Computed values

formula; symmetry; case; method; remark; formation energy for EF in the middle of the band gap [eV]; energetically most favorable charge state, Fermi level halfway between VBM and CBM [e]
1T-HfS2; P-3m1; Pt on Hf's site, with the pure elements as reservoirs; r²SCAN+rVV10 with HSE06 band edges; not checked against measurements; 4.93; 0.00